Simulation summary

According to HSE06, NiPtFe2 (11-20) [R-3m] (film 7.8 angstroms in thickness) (remark: doubtful: it includes the strain energy of another functional's geometry) has a surface formation energy of 1.7 J m⁻².

According to r2SCAN, Sn2Nb (101) [I4/mcm] (film 10.8 angstroms in thickness) has a surface formation energy of 1.0 J m⁻².

At the PBEsol+D3(BJ) level, Zn3S2Se (11-20) [P3m1] (film 3.9 angstroms in thickness) (remark: doubtful: it includes the strain energy of another functional's geometry) shows a surface formation energy of 0.6 J m⁻².

According to PBEsol, Zn2Pd2Ca (100) [I4/mmm] (film 4.1 angstroms in thickness) has a surface formation energy of 1.1 J m⁻².

According to r2SCAN, Rh2BaSb (11-20) [R-3m] (film 4.5 angstroms in thickness) has a surface formation energy of 1.0 J m⁻².

At the r2SCAN+rVV10 level, the (110) surface of Hf6N5 [C2/m] (13.7 Å film) (remark: doubtful: it includes the strain energy of another functional's geometry) shows a surface formation energy of 2.7 J m⁻².

At the PBEsol level, GaAu2Y3 (110) [P4/mmm] (film 10.0 angstroms in thickness) shows a surface formation energy of 1.1 J m⁻².

At the PBEsol level, Zn2Hg2MgSe5 (100) [I-4m2] (film 6.2 angstroms in thickness) shows a surface formation energy of 0.4 J m⁻².

At the PET-OMat-S (machine-learned potential) level, the (11-20) surface of Pt2Te [P63/mmc] (7.8 Å film) shows a surface formation energy of 0.9 J m⁻².

At the r2SCAN+D3(BJ)-ATM level, thortveitite-type Sc2Ge2O7 (110) [C2/m] (film 10.3 angstroms in thickness) (remark: doubtful: it includes the strain energy of another functional's geometry) shows a surface formation energy of 1.1 J m⁻².

According to MS1, InAgCa2 (001) [Pmma] (film 10.5 angstroms in thickness) (remark: doubtful: it includes the strain energy of another functional's geometry) has a surface formation energy of 0.7 J m⁻².

At the HISS level, the (0001) surface of RuRh [P-3m1] (17.1 Å film) (remark: doubtful: it includes the strain energy of another functional's geometry) shows a surface formation energy of 2.1 J m⁻².

At the PBEsol level, Ag5Au4 (110) [I4/mmm] (film 18.3 angstroms in thickness) shows a surface formation energy of 1.1 J m⁻².

According to rev-vdW-DF2, IrTi3 (110) [Fm-3m] (film 6.6 angstroms in thickness) (remark: doubtful: it includes the strain energy of another functional's geometry) has a surface formation energy of 2.3 J m⁻².

According to PBEsol, the (110) surface of Co2GaGe [Fm-3m] (4.0 Å film) has a surface formation energy of 1.4 J m⁻².

According to PBEsol, the (110) surface of MgZrCo2 [Fm-3m] (8.6 Å film) has a surface formation energy of 2.0 J m⁻².